Simulation summary

compound  symmetry  theory  remark  net magnetization [μB/atom]
Mg14 Sn1 Te16  No. 44  r²SCAN+rVV10  -  0.0
ZrMnSi  P4/nmm  DFT-r2SCAN  -  0.0
B6 Ba7 O18 Zr1  No. 148  r²SCAN+rVV10  -  0.0
SrB5C2N2H3  No. 7  DFT-HSE06  -  0.0
Ni4Cu2Be3Si3  P-3m1  DFT-r2SCAN  -  0.0
Ge16 O48 Pd1 Ti7  No. 3  DFT-HSE06  -  0.0
Ag1 Cu1 Rb1 S4 Ta1  No. 40  DFT-r2SCAN  -  0.0
Ce1 Sb2 U1  No. 123  DFT-r2SCAN  the magnetic order is undecided  1.0
B4 Ga2 Hf3  No. 164  revTPSS  -  0.0
KCuO  Cmcm  DFT-HSE06  -  0.0
Cu3 H1 Rh1  No. 156  DFT (LDA)  -  0.0
Al1 Cu2  No. 139  DFT-r2SCAN  -  0.0
Mg7 Nb18 O36  No. 6  DFT-PBEsol  -  0.0
Nb3 Rh4 Sb4  No. 215  DFT-r2SCAN  -  0.0
As1 Ga1 Se1 Si1  No. 160  DFT-r2SCAN  -  0.0
Ag1 Cu16 La15 O48  No. 139  r²SCAN+U  -  0.0
Bi2 O12 Re3  No. 164  DFT-r2SCAN  the magnetic order is undecided  0.2
RhZnAl2  P63mc  DFT-r2SCAN  -  0.0
half-Heusler ZrPtSn  -  DFT-r2SCAN  -  0.0
C3 Nb4 Sn2  No. 164  DFT-r2SCAN  -  0.0
H1 Mg1 P1  No. 5  DFT-HSE06  -  0.0
Au3 K2 O8 Si4  No. 191  DFT-r2SCAN  -  0.0
Ge2Ir2O3  P-1  DFT-r2SCAN  -  0.0
Fe1 Rh3  No. 221  DFT-r2SCAN  -  0.0
Ba3 Mo1 N4  No. 61  DFT-r2SCAN  -  0.0
CoSn  Pnma  DFT-r2SCAN  -  0.0
nickel dioxide  No. 58  r²SCAN+rVV10  -  0.0
B3 Cd1 Hg1 Ti2  No. 164  r²SCAN+rVV10  -  0.0
Au4 Pd3 Pt5  No. 2  DFT-r2SCAN  -  0.0
Ba4 Te3  No. 166  rev-vdW-DF2  -  0.0
S32 Ta3 V14  No. 156  DFT-r2SCAN  the magnetic order is undecided  0.0
B3 Pd1 Sc1  No. 63  DFT-r2SCAN  -  0.0